First-principles data

formula, space group, system, theory, result
CdPbAsSb, Cc, -, rVV10, DOS near EF (about ±0.2 eV) 0.152 states/eV per atom
stannite-type silver zinc tin sulfide, -, -, RS-DDH, "calculated direct gap Eg,dir 1.444 eV"
MgAl2GeN4, I-4, -, PET-MAD-S 1.6 (machine-learned potential), bulk modulus 185 GPa
WPtCd, P4/nmm, -3% biaxial strain in the (001) plane, LAK, DOS near EF (about ±0.2 eV) 0.371 states/eV per atom